Mo5Si3(101) on Sr3SiO5(110)
functional: r2SCAN+rVV10 with HSE06 band edges
remark: this method failed a lab check: a barrier's change between two metals on one substrate
ΦBn: 2.43 eV
ΦBp: 3.18 eV

Lu(0001) on CaF2(111)
functional: r2SCAN+rVV10 with HSE06 band edges
remark: this method failed a lab check: a barrier's change between two metals on one substrate
ΦBn: 1.97 eV
ΦBp: 7.52 eV

Ir(110) on SrTa2O6(100)
functional: r2SCAN+rVV10 with HSE06 band edges
remark: this method failed a lab check: a barrier's change between two metals on one substrate
ΦBn: 1.20 eV
ΦBp: 3.61 eV

amorphous Al0.8Si0.2O1.37N0.15/GaN stack
functional: r2SCAN with hybrid band edges
remark: a learned potential made the glass; this method failed a lab check: barrier for electrons
electron barrier height: 2.95 eV

Cu(111) on MgTa2O6(100)
functional: r2SCAN+rVV10 with HSE06 band edges
remark: this method failed a lab check: a barrier's change between two metals on one substrate
ΦBn: 0.524 eV
ΦBp: 3.92 eV

P63/mmc Ti2AlC(0001) on P2/c ScTaO4(110)
functional: r2SCAN+rVV10 with HSE06 band edges
remark: this method failed a lab check: a barrier's change between two metals on one substrate
ΦBn: 0.929 eV
ΦBp: 4.86 eV

tetragonal MoO2(101) on CaP(10-10)
functional: r2SCAN+rVV10 with HSE06 band edges
remark: this method failed a lab check: a barrier's change between two metals on one substrate
ΦBn: 0.891 eV
ΦBp: 0.136 eV

CuAl2(110) on tetragonal ZrO2(001)
functional: r2SCAN+rVV10 with HSE06 band edges
remark: this method failed a lab check: a barrier's change between two metals on one substrate
ΦBn: 0.668 eV
ΦBp: 5.02 eV

Pd(111) on polar orthorhombic hafnia-structured ZrO2(100)
functional: r2SCAN+rVV10 with HSE06 band edges
ΦBn: 1.98 eV

CoAl(110) on AlAs(110)
functional: r2SCAN+rVV10 with HSE06 band edges
remark: this method failed a lab check: a barrier's change between two metals on one substrate
ΦBn: 0.396 eV
ΦBp: 1.58 eV

Ti(0001) on Mg4Nb2O9(0001)
functional: r2SCAN+rVV10 with HSE06 band edges
remark: this method failed a lab check: a barrier's change between two metals on one substrate
ΦBn: 0.402 eV
ΦBp: 4.84 eV

TiGa3(001) on MgGeP2(001)
functional: r2SCAN+rVV10 with HSE06 band edges
remark: this method failed a lab check: a barrier's change between two metals on one substrate
ΦBn: 1.26 eV
ΦBp: 0.823 eV